Simulation summary

According to DFT (r2SCAN), an In atom (bonded to 6 O; 3.57 Å from the defect) at interstitial H (charge +1; as a hydroxyl; nearest metals Ga at 2.4 Å, Ga at 2.5 Å, In at 2.7 Å, Ga at 2.8 Å and In at 3.5 Å) in low-density amorphous InGaZnO4 (5.53 g/cm³) (remark: not checked against measurements; a learned potential made the glass; without the cell's charged background, about 0.2 eV higher per unit of positive charge; with the core hole its sign may differ) has an initial-state chemical shift of the In 1s binding energy from its mean in the defect-free film of 0.01 eV and an initial-state In 1s core-level shift (CLS) from the same atom's binding energy in the pristine structure of 0.10 eV.